Calculated properties

hexagonal Y3IrPd2Al3 (P-62m); LDA; DOS near E_F (about ±0.2 eV) 0.670 states/eV per atom